PET-MAD corrected by r2SCAN, by classical dynamics gives monoclinic F4GaNa (C2) (element: Na, temperature: 600, vacancies: 2) (remark: an upper limit) a base-10 logarithm of the sodium tracer diffusivity D* (or its upper bound) at 600 K and 2% vacancies on the Na sublattice, by MD using a DFT-corrected machine-learning potential of -6.72 cm²/s and a log σ_ion (or upper bound) for Na at T = 600 K and 2% Na-site vacancy concentration of -2.20 log₁₀ of S/cm.
r²SCAN predicts that a tetragonal B2Co2Pr(001) slab (I4/mmm) (remark: on (001), C next to Pr, H to B and Pr) has a final-state energy for CH4 dissociation onto adjacent sites (r2SCAN) of -0.52 eV.
r²SCAN gives Sm2Cu3Sn6 (I4mm) (remark: 4f moments left out) a net magnetization of 0.00 μB/atom.
r²SCAN predicts that hexagonal ILa2Os2 (P-6m2) has a volumetric mass density of 8.92 g/cc, a cohesive energy E_c of 5.78 eV per atom and a DOS at E_F of 1.19 per eV per atom.